DFT results

Within harmonic transition-state theory on RPBE//rev-vdW-DF2, COH(ads) → OH(ads) + C(ads) on Mo(111) is found to have a 200 °C forward rate constant, log10(k/s⁻¹) of 10.3, a 300 °C forward rate constant, log10(k/s⁻¹) of 10.8, a 400 °C forward rate constant, log10(k/s⁻¹) of 11.2 and a log10 of the site-normalized backward rate constant in s⁻¹ at unit coverages, 300 °C of -0.5.

conversion of the ring substituent CH(CH2)(CH3) to C(CH2)(CH3) in adsorbed cyclo[C(CH(CH2)(CH3))CHCHC(CH3)CHCH], with release of H* onto Ru(10-15) was studied in harmonic transition-state theory on r2SCAN+rVV10//rev-vdW-DF2 (remark: the same calculation in rev-vdW-DF2 missed its lab check on barriers), where its 200 °C forward rate constant, log10(k/s⁻¹) equals 10.0, its 300 °C forward rate constant, log10(k/s⁻¹) equals 10.5, its 400 °C forward rate constant, log10(k/s⁻¹) equals 10.8 and its log10 of the site-normalized backward rate constant in s⁻¹ at unit coverages, 300 °C equals 2.9.